Formula & Symmetry & Case & Theory & Remark & Result \\
\hline
tetragonal VMoO$_5$ & #85 & Br at the O position ($\mathrm{Br_{O}}$) (2-fold site), 1 in 20 & HSE06 & doubtful & total magnetic moment per cell 3 μB; highest spin moment of any atom 1.481 μB \\
trirutile MgBi$_2$O$_6$ & - & Cr at the Bi position (CrBi), 1 in 8 & r2SCAN & - & total magnetic moment per cell 1 μB \\
reidite (ZrSiO4) & I41/a & Ru substituting for Zr, 1 in 4 & PBEsol & - & total magnetic moment per cell 2 μB; highest spin moment of any atom 1.182 μB \\
rhombohedral KInO$_2$ & #166 & Zn at the In position (ZnIn), 1 in 7 & PBEsol+D3(BJ) & - & total magnetic moment per cell 1 μB; highest spin moment of any atom 0.124 μB \\